{"formula": "PdMnSb", "sg": "I-4m2", "xc": "PBE", "remark": "not the ground state", "ρ [g/cm³]": 7.753, "mean distance to the closest neighbouring atom [angstrom]": 2.701, "a [angstrom]": 4.439, "c [angstrom]": 6.155, "mean Pd-site bond distance (CN = 8) [angstrom]": 2.701}
{"formula": "intermetallic ScTiGa2", "sg": "Pmm2, #25", "xc": "PBEsol", "ρ [g/cm³]": 5.434, "mean distance to the closest neighbouring atom [angstrom]": 2.766, "a [angstrom]": 2.928, "unit-cell parameter b [angstrom]": 4.395, "c [angstrom]": 5.516, "mean Ti-site bond distance (CN = 12) [angstrom]": 2.903}
{"formula": "2H-AlCuO2", "sg": "P63/mmc", "xc": "PBE", "ρ [g/cm³]": 4.957, "mean distance to the closest neighbouring atom [angstrom]": 1.895, "a [angstrom]": 2.882, "c [angstrom]": 11.41, "mean Al-site bond distance (CN = 6) [angstrom]": 1.925, "measured": "a = 2.863, c = 11.314 Å (delafossite, 2H); AlCuO2 (rhombohedral, R-3m): density = 5.104 g/cm³ (X-ray)"}
{"formula": "hafnium chromium nitride (HfCr3N4)", "sg": "Pm-3m, #221", "xc": "PBEsol", "remark": "not the ground state", "ρ [g/cm³]": 8.500, "mean distance to the closest neighbouring atom [angstrom]": 2.121, "a [angstrom]": 4.241, "mean Cr-site bond distance (CN = 6) [angstrom]": 2.121}
{"formula": "Pb2SnTiO6", "sg": "P4mm", "xc": "PBE", "ρ [g/cm³]": 8.125, "mean distance to the closest neighbouring atom [angstrom]": 2.066, "a [angstrom]": 5.669, "c [angstrom]": 4.306, "mean Sn-site bond distance (CN = 5) [angstrom]": 2.072}
{"formula": "Mg6S5Te", "sg": "P3m1", "xc": "PBE", "ρ [g/cm³]": 2.433, "mean distance to the closest neighbouring atom [angstrom]": 2.489, "a [angstrom]": 4.139, "c [angstrom]": 19.96, "mean Mg-site bond distance (CN = 4) [angstrom]": 2.527}
{"formula": "Cu3Zn2S5", "sg": "I4/mmm", "xc": "PBEsol", "ρ [g/cm³]": 5.472, "mean distance to the closest neighbouring atom [angstrom]": 2.413, "a [angstrom]": 3.462, "c [angstrom]": 24.39, "mean Cu-site bond distance (CN = 6) [angstrom]": 2.439}
{"formula": "Ag2ZnSiSe4", "sg": "P-3m1, #164", "xc": "PBE+D3(BJ)", "ρ [g/cm³]": 5.831, "mean distance to the closest neighbouring atom [angstrom]": 2.480, "a [angstrom]": 3.636, "c [angstrom]": 15.55, "mean distance between the Se site and its first-shell neighbors [angstrom]": 2.518}
{"formula": "palladium cobalt silicide (PdCoSi4)", "sg": "R-3m, #166", "xc": "PBEsol", "ρ [g/cm³]": 5.491, "mean distance to the closest neighbouring atom [angstrom]": 2.317, "a [angstrom]": 3.859, "c [angstrom]": 19.54, "mean Pd-site bond distance (CN = 8) [angstrom]": 2.465}
{"formula": "ordered SnS0.5Se1.5", "sg": "P3m1, #156", "xc": "PBE+D3(BJ)", "ρ [g/cm³]": 5.935, "mean distance to the closest neighbouring atom [angstrom]": 2.751, "a [angstrom]": 3.769, "c [angstrom]": 11.52, "mean Sn-site bond distance (CN = 6) [angstrom]": 2.766}
{"formula": "Sn3TiS4Se4", "sg": "P-3m1", "xc": "r²SCAN+D3(BJ)", "ρ [g/cm³]": 4.955, "mean distance to the closest neighbouring atom [angstrom]": 2.597, "a [angstrom]": 3.691, "mean Ti-site bond distance (CN = 6) [angstrom]": 2.487}
{"formula": "hafnium niobium carbide (HfNbC2)", "sg": "P4/mmm, #123", "xc": "PBE", "ρ [g/cm³]": 10.33, "mean distance to the closest neighbouring atom [angstrom]": 2.274}
{"formula": "intermetallic ZnIn", "sg": "Pm-3m, #221", "xc": "PBEsol", "ρ [g/cm³]": 7.380, "mean distance to the closest neighbouring atom [angstrom]": 2.975, "a [angstrom]": 3.435, "mean In-site bond distance (CN = 8) [angstrom]": 2.975}
{"formula": "RuPdSi2", "sg": "P21", "xc": "PBEsol", "ρ [g/cm³]": 8.349, "mean distance to the closest neighbouring atom [angstrom]": 2.450, "a [angstrom]": 4.716, "unit-cell parameter b [angstrom]": 4.708, "c [angstrom]": 4.726, "interaxial angle β in the conventional cell [degrees]": 91.72}
{"formula": "intermetallic LiMnBi2", "sg": "P4/nmm, #129", "xc": "PBEsol", "remark": "not the ground state", "ρ [g/cm³]": 8.714, "mean distance to the closest neighbouring atom [angstrom]": 2.925, "a [angstrom]": 4.402, "c [angstrom]": 9.436, "mean Li-site bond distance (CN = 12) [angstrom]": 3.203}
{"formula": "tantalum aluminum carbide (Ta2Al3C4)", "sg": "P6_3/mmc, #194", "xc": "PBE", "ρ [g/cm³]": 8.022, "mean distance to the closest neighbouring atom [angstrom]": 2.060, "a [angstrom]": 3.293, "c [angstrom]": 21.64, "mean Ta-site bond distance (CN = 6) [angstrom]": 2.330}
{"formula": "intermetallic Ru2PtCoAl", "sg": "I4mm, #107", "xc": "PBEsol", "ρ [g/cm³]": 12.20, "mean distance to the closest neighbouring atom [angstrom]": 2.574, "a [angstrom]": 2.722, "c [angstrom]": 17.76, "mean Co-site bond distance (CN = 8) [angstrom]": 2.573}
{"formula": "barium lead tin oxide (BaPbSn2O6)", "sg": "Cm, #8", "xc": "r2SCAN", "ρ [g/cm³]": 8.060, "mean distance to the closest neighbouring atom [angstrom]": 2.169, "a [angstrom]": 5.845, "unit-cell parameter b [angstrom]": 5.813, "c [angstrom]": 8.222, "interaxial angle β in the conventional cell [degrees]": 90.00}
{"formula": "zinc-blende WN", "xc": "PBEsol", "ρ [g/cm³]": 13.26, "mean distance to the closest neighbouring atom [angstrom]": 2.004, "a [angstrom]": 4.628, "shortest distance between tungsten and a neighbouring atom [angstrom]": 2.004, "measured": "WN (phase not stated): density = 15940 kg/m³"}
{"formula": "copper gallium oxide (CuGaO2)", "sg": "P3m1, #156", "xc": "PBEsol", "ρ [g/cm³]": 5.792, "mean distance to the closest neighbouring atom [angstrom]": 1.898, "a [angstrom]": 3.179, "c [angstrom]": 5.415, "mean Ga-site bond distance (CN = 4) [angstrom]": 1.919, "measured": "CuGaO2 (R-3m): density = 6.034 g/cm³ (X-ray)"}
{"formula": "vanadium telluride (VTe2)", "sg": "P-3m1, #164", "xc": "PBE", "ρ [g/cm³]": 6.162, "mean distance to the closest neighbouring atom [angstrom]": 2.707, "a [angstrom]": 3.605, "c [angstrom]": 7.329, "mean V-site bond distance (CN = 6) [angstrom]": 2.707, "measured": "a = 3.689, c = 6.405 Å (CdI2 type)"}
{"formula": "CuInSTe", "sg": "I212121", "xc": "PBEsol", "ρ [g/cm³]": 5.624, "mean distance to the closest neighbouring atom [angstrom]": 2.425, "a [angstrom]": 5.811, "unit-cell parameter b [angstrom]": 5.860, "c [angstrom]": 11.72, "mean Cu-site bond distance (CN = 4) [angstrom]": 2.431}
{"formula": "Y6InGaN8", "sg": "C2/m", "xc": "PBE", "ρ [g/cm³]": 6.199, "mean distance to the closest neighbouring atom [angstrom]": 2.379, "a [angstrom]": 21.91, "unit-cell parameter b [angstrom]": 3.431, "c [angstrom]": 5.939, "interaxial angle β in the conventional cell [degrees]": 95.13}
{"formula": "BaNCTeCl", "sg": "P21/m", "xc": "PBE", "ρ [g/cm³]": 3.809, "mean distance to the closest neighbouring atom [angstrom]": 2.084, "a [angstrom]": 6.048, "unit-cell parameter b [angstrom]": 4.657, "c [angstrom]": 10.25, "interaxial angle β in the conventional cell [degrees]": 99.80}